DFT results

CrGe in P6/mmm | PET-OMat-S (machine-learned potential) | energy of formation: 0.00 eV per atom
rubidium triiodide (RbI3) in Pnma | mBEEF (remark: doubtful: it includes the strain energy of another functional's geometry) | energy of formation: -1.06 eV per atom [expt.: formation enthalpy = -345 kJ/mol (orthorhombic)]